Simulation summary

Calculations on the gas-phase reaction Ru(C2H5)Cp(CO)2 + cyclo[CH2SiH2CH2SiH2] → Ru(CH2SiH2CH2SiH2CH2CH3)Cp(CO)2 (second reactant: a molecular model of a carbosilane ring of two Si; surface modeled: a low-k organosilicate) with r2SCAN-D4//ωB97X-D3(BJ) (remark: not checked against measurements; part of the path wasn't followed, so the barrier may be higher) yield a H(TS) − ΣH(isolated starting reactants) at 298 K for step 2 of 2 on the singlet path of 172.2 kJ mol⁻¹.

Calculations on the gas-phase silylation Rh(C2H4)2(acac) + Si2H6 → Rh(C2H4)2(SiH3) + SiH3OC(CH3)(CHC(CH3)(O)) (acac: acetylacetonate) with ωB97M-V//ωB97X-D3(BJ) (remark: not checked against measurements; a far lower saddle may exist) yield a H(TS) − ΣH(isolated starting reactants) at 298 K for step 1 of 2 on the singlet path of 50.0 kJ mol⁻¹.